Compound & Space group & System & Functional & Remark & Valence band maximum below the vacuum level [eV] \\
\hline
Na$_{4}$AgAlTe$_{4}$(1 1 1) surface & Pbca & - & r2SCAN+rVV10 & - & 4.19 \\
ZnBeTe$_{2}$(1 1 2) surface & P-4m2 & - & r2SCAN+rVV10 & - & 5.45 \\
orthorhombic perovskite HoGaO$_{3}$(1 0 0) surface & - & - & DFT-r2SCAN & 4f levels left out & 6.49 \\
Y$_{2}$Be$_{2}$SiO$_{7}$(1 0 0) surface & P-42$_{1}$m & - & DFT-r2SCAN & - & 5.99 \\
Ca$_{2}$CrRe$_{2}$O$_{12}$(1 1 -1) surface & C2/c & spin-unpolarized & DFT-r2SCAN & - & 7.88 \\
Rb$_{2}$LiAlF$_{6}$(1 1 1) surface & Fm-3m & - & DFT-r2SCAN & - & 6.87 \\
RbPrZnS3 & Pnma & (001) surface & r2SCAN+rVV10 & 4f levels left out & 3.74 \\
LiNbO3-type nickel titanate(11-20) surface & - & - & DFT-r2SCAN & - & 6.28 \\
Cs2HfGe2O6 & R-3m & (01-18) surface & r2SCAN+rVV10 & - & 3.97 \\
Mg$_{2}$ZnAs$_{2}$(1 1 2) surface & I4$_{1}$/acd & - & DFT-r2SCAN & - & 4.39 \\
CuPd$_{3}$O$_{4}$(2 1 1) surface & Pnnm & - & r2SCAN+rVV10 & - & 5.32 \\
Cs$_{2}$LiBiO$_{3}$(1 0 0) surface & P2$_{1}$/m & - & DFT-r2SCAN & - & 3.66 \\
Na$_{4}$GaAlTa$_{2}$O$_{10}$(0 1 0) surface & Pmc2$_{1}$ & - & DFT-r2SCAN & - & 6.00 \\
boron oxide(1 1 0) surface & Pbcn & - & DFT-r2SCAN & - & 8.23 \\
Li$_{4}$Ag$_{2}$Te$_{3}$(0001) surface & P-3m1 & - & r2SCAN+D4 & - & 3.55 \\
kagome-staircase nickel orthovanadate(1 1 0) surface & - & - & r2SCAN+U & - & 7.52 \\
Sn$_{3}$TeSe$_{2}$(1 0 0) surface & Pnma & - & r2SCAN+rVV10 & - & 4.55 \\
ZrSn$_{2}$Se$_{4}$(0001) surface & R-3m & - & r2SCAN+rVV10 & - & 5.78 \\
BiMgGaS$_{4}$(1 0 0) surface & P4/nnc & - & r2SCAN+rVV10 & - & 6.81 \\
La$_{3}$CrS$_{6}$(0 1 1) surface & Pnnm & - & DFT-r2SCAN & - & 4.97 \\
silver indium sulfide(11-20) surface & R-3m & - & DFT-r2SCAN & - & 5.83 \\
Sr5Ge2N6 & C2/c & (11-2) surface & DFT-r2SCAN & - & 2.95 \\
HgGe$_{5}$Si$_{2}$As$_{2}$(0 0 1) surface & I-4m2 & - & DFT-r2SCAN & - & 3.97 \\
calcium peroxide(1 0 -1) surface & C2/c & - & DFT-r2SCAN & - & 5.26 \\